Calculated properties

V6MoFe in Cmmm was studied in MACE-MPA-0 (machine-learned potential) (remark: without LO-TO splitting), where its highest zone-center phonon frequency equals 289 cm-1.
Within DFT (PBEsol), K2AgCuTe2 in P-6m2, hexagonal (remark: without LO-TO splitting) is found to have a highest zone-center phonon frequency of 180 cm-1.